Calculations on a cubic NaBr(110)/cubic CdSe(110) junction, coincidence cell 3 with r²SCAN+rVV10 yield a work of separation (WoS) of 0.617 J m-2, a minimum interfacial distance of 2.78 Å and an interfacial dipole of -0.856 eV.
Calculations on a tetragonal BiOBr(001)/trigonal Sm2O2Se(01-11) junction with r²SCAN+rVV10 yield a work of separation (WoS) of 0.380 J m-2, a minimum interfacial distance of 3.22 Å and an interfacial dipole of -0.170 eV.
With r²SCAN+rVV10, we obtain for a fcc Pt(111)/hexagonal Nb4AlC3(0001) junction, coincidence cell 2 a work of separation (WoS) of 5.64 J m-2, a minimum interfacial distance of 2.55 Å and a ΔΦ (Pt relative to Nb4AlC3) of 1.30 eV.
With r²SCAN+rVV10, we obtain for an orthorhombic YSi(001)/orthorhombic NiSi(011) junction a work of separation (WoS) of 2.59 J m-2, a minimum interfacial distance of 2.27 Å and a ΔΦ (YSi relative to NiSi) of -1.57 eV.
With r²SCAN+rVV10, we obtain for a cubic Pd3Sn(100)/orthorhombic SrZrO3(010) junction (remark: this method failed a lab check: work of separation) a work of separation (WoS) of 1.69 J m-2.
With r²SCAN+rVV10, we obtain for Fm-3m ScSb(100) on Fm-3m NaBr(100), fit 2 (remark: this method failed a lab check: work of separation) a work of separation (WoS) of 0.253 J m-2.
Calculations on P63/mmc Ti(10-11) on P63mc InN(10-10) with r²SCAN+rVV10 (remark: this method failed a lab check: work of separation) yield a work of separation (WoS) of 4.66 J m-2.
With r²SCAN+rVV10, we obtain for a tetragonal SrAu2O4(112)/hexagonal CdSe(10-10) junction a work of separation (WoS) of 1.46 J m-2, a minimum interfacial distance of 2.09 Å and an interfacial dipole of 0.247 eV.
With r²SCAN+rVV10, we obtain for a monoclinic ZrTe3(001)/cubic GaSb(100) junction (remark: this method failed a lab check: work of separation) a work of separation (WoS) of 0.391 J m-2.
With r²SCAN+rVV10, we obtain for a cubic KBr(100)/orthorhombic K2S3(010) junction a work of separation (WoS) of 0.307 J m-2, a minimum interfacial distance of 3.24 Å and an interfacial dipole of 0.546 eV.
Calculations on a cubic ScSb(100)/orthorhombic Sr2Ge(001) junction with r²SCAN+rVV10 (remark: this method failed a lab check: work of separation) yield a work of separation (WoS) of 0.880 J m-2.
Calculations on a cubic TiW(100) [bcc (100)]/tetragonal Ba2SnO4(001) junction with r²SCAN+rVV10 (remark: this method failed a lab check: work of separation) yield a work of separation (WoS) of 1.43 J m-2.
With r²SCAN+rVV10, we obtain for P63/mmc V2AlC(0001) on Fm-3m Cu(100), fit 4 a work of separation (WoS) of 4.42 J m-2, a minimum interfacial distance of 2.47 Å and a ΔΦ (V2AlC relative to Cu) of 0.247 eV.
Calculations on a CsCl-type TmTl(100)/orthorhombic CaTiO3(010) junction, coincidence cell 4 with r²SCAN+rVV10 (remark: this method failed a lab check: work of separation) yield a work of separation (WoS) of 4.08 J m-2.
Calculations on Pt(001) on ZnF2(100) (rutile structure) with r²SCAN+rVV10 (remark: this method failed a lab check: a work of adhesion's change between two substrates) yield an interfacial cleavage energy of 0.560 J m-2, an interfacial work of adhesion (bounded above by 2γ of the metal) of 0.559 J m-2 and a θc of 141 deg.
With r²SCAN+rVV10, we obtain for a rutile RuO2(110)/tetragonal SnO2(100) junction (remark: this method failed a lab check: work of separation) a work of separation (WoS) of 0.664 J m-2.